When the elementary step Mo(CH3)I3* + * → MoI3* + CH3* on Mo(110) is calculated with harmonic transition-state theory on r²SCAN+rVV10//rev-vdW-DF2 (remark: the same calculation in rev-vdW-DF2 missed its lab check on barriers; a bond is so stretched that an adsorbate may be little more than its pieces; DFT didn't follow the whole path; the saddle is mainly another motion than the bond's breaking; further bonds break past the saddle), the log10 of the reverse reaction rate per site in s⁻¹ at unit coverages and 300 °C is 2.4. We ran harmonic transition-state theory on RPBE//rev-vdW-DF2 on the reaction Al(dmap)I* → Al(dmap)* + I* on Al-terminated θ-CuAl2(001) (dmap: 1-dimethylamino-2-propoxide) (remark: a lower minimum than the products' lies just after the saddle) and found that its log10 of the reverse reaction rate per site in s⁻¹ at unit coverages and 300 °C is 11.4. When the reaction W(CH3)6* → W(CH3)5* + CH3* on W(110) is calculated with harmonic transition-state theory on RPBE//rev-vdW-DF2, the log10 of the reverse reaction rate per site in s⁻¹ at unit coverages and 300 °C is -14.8 and the log10 of the reaction probability per incident gas molecule at 300 °C is -8.6. We ran harmonic transition-state theory on RPBE//rev-vdW-DF2 on *C2H6 → *C2H5 + *H on the N/Ti-terminated TiN(100) facet and found that its log10 of the reverse reaction rate per site in s⁻¹ at unit coverages and 300 °C is 7.7 and its log10 of the reaction probability per incident gas molecule at 300 °C is -18.7. When the reaction NbH3(cyclo[CCHCHCHCH])(Cp)* → NbH3(Cp)* + cyclo[CCHCHCHCH]* on Si-terminated NbSi2(10-12) is calculated with harmonic transition-state theory on r²SCAN+rVV10//rev-vdW-DF2 (remark: the same calculation in rev-vdW-DF2 missed its lab check on barriers; the surface itself rearranges), the log10 of the reverse reaction rate per site in s⁻¹ at unit coverages and 300 °C is -8.2. When C2H2* → 2 CH* on Si-precovered Ir(111) (16.5 Si/nm²) (slab cell with a surface area of 1.03 nm²) is calculated with harmonic transition-state theory on optB88-vdW//rev-vdW-DF2 (remark: the same calculation in rev-vdW-DF2 missed its lab check on clean surfaces' barriers; the surface itself rearranges; the layer rearranges into a lower form than its reference; the layer has a lower arrangement that the search missed; the layer is metastable), the log10 of the reverse reaction rate per site in s⁻¹ at unit coverages and 300 °C is -18.9. We ran harmonic transition-state theory on optB88-vdW//rev-vdW-DF2 on SiBrCl(a) → SiCl(a) + Br(a) on the Si-terminated (112) face of the tetragonal polymorph of MoSi2 (remark: the same calculation in rev-vdW-DF2 missed its lab check on barriers; the surface itself rearranges) and found that its log10 of the reverse reaction rate per site in s⁻¹ at unit coverages and 300 °C is 8.6. When hydrogen transfer from CHOH* to the Sc/Si-terminated ScSi(010) surface (c < a < b axis convention) to give COH* and H* is calculated with harmonic transition-state theory on r²SCAN+rVV10//rev-vdW-DF2 (remark: the same calculation in rev-vdW-DF2 missed its lab check on barriers; the program warned about an electronic state), the log10 of the reverse reaction rate per site in s⁻¹ at unit coverages and 300 °C is 4.5. When the reaction Ru(EtCp)(dmpd)* + O* → Ru(cyclo[C(CHCH3)CHCHCHCH])(dmpd)* + OH* on Ru(10-11) (dmpd: 2,4-dimethylpentadienyl) is calculated with harmonic transition-state theory on optB88-vdW//rev-vdW-DF2 (remark: the same calculation in rev-vdW-DF2 missed its lab check on barriers; close to its periodic image, so may depend on the cell's size), the log10 of the reverse reaction rate per site in s⁻¹ at unit coverages and 300 °C is -19.6. When the reaction Si3H8* → SiH3SiH2SiH2* + H* on Si-terminated C54-TiSi2(111) precovered with 10.3 Cl per nm² (1.36 nm² cell) is calculated with harmonic transition-state theory on RPBE//rev-vdW-DF2 (remark: the surface itself rearranges; the layer rearranges into a lower form than its reference; an adsorbed state may be short-lived; the layer has a lower arrangement that the search missed; counts from the reactant's rearranged layer; the top may be too high, as its layer is in a higher form than the reactant's; may include a further rebuilding of the surface), the log10 of the reverse reaction rate per site in s⁻¹ at unit coverages and 300 °C is -1.4. We ran harmonic transition-state theory on RPBE//rev-vdW-DF2 on acac* + N2H4* → Hacac* + NH2NH* on Cu(111) (Hacac: acetylacetone (enol), acac: acetylacetonate) and found that its log10 of the reverse reaction rate per site in s⁻¹ at unit coverages and 300 °C is 9.5. We ran harmonic transition-state theory on RPBE//rev-vdW-DF2 on the reaction AlH2(Me-amd)* → AlH(Me-amd)* + H* on Rh(111) (Me-amd: N,N'-dimethylacetamidinate) (remark: the path may not begin at the reactant's pose; no saddle was found on the path) and found that its log10 of the reverse reaction rate per site in s⁻¹ at unit coverages and 300 °C is 13.1 and its log10 of the reaction probability per incident gas molecule at 300 °C is 0.0. We ran harmonic transition-state theory on RPBE//rev-vdW-DF2 on the elementary step Ta(CH3)3Cl2* + AlH3* → Ta(CH3)3Cl* + AlH3Cl* on Al-terminated Al3Ta(110) (remark: a lower path, on which other bonds change too, may exist) and found that its log10 of the reverse reaction rate per site in s⁻¹ at unit coverages and 300 °C is -5.9. When the reaction Ti(N(CH3)2)2Cl* → Ti(N(CH3)2)Cl* + N(CH3)2* on Al-terminated Al3Ti(110) is calculated with harmonic transition-state theory on RPBE//rev-vdW-DF2 (remark: the program warned about an electronic state), the log10 of the reverse reaction rate per site in s⁻¹ at unit coverages and 300 °C is 5.6. We ran harmonic transition-state theory on r²SCAN+rVV10//rev-vdW-DF2 on the formation of Ru(CH3CH(CH2)CH3)Cl3* and Al(CH3CH(CH2)CH3)2Cl* from RuCl3* and Al(CH3CH(CH2)CH3)3Cl* on the Al-terminated (100) facet of RuAl (remark: the same calculation in rev-vdW-DF2 missed its lab check on barriers; the barrier may be far too high, as the path may not begin at the reactant's lowest pose; only an estimate, as no saddle converged) and found that its log10 of the reverse reaction rate per site in s⁻¹ at unit coverages and 300 °C is -3.6. When AlH(CH3)2(ads) + Ti(CH3)Cl3(ads) → AlH(CH3)2Cl(ads) + Ti(CH3)Cl2(ads) on Al-terminated γ-TiAl(110) is calculated with harmonic transition-state theory on optB88-vdW//rev-vdW-DF2 (remark: the same calculation in rev-vdW-DF2 missed its lab check on barriers; a bond is so stretched that an adsorbate may be little more than its pieces), the log10 of the reverse reaction rate per site in s⁻¹ at unit coverages and 300 °C is 8.7.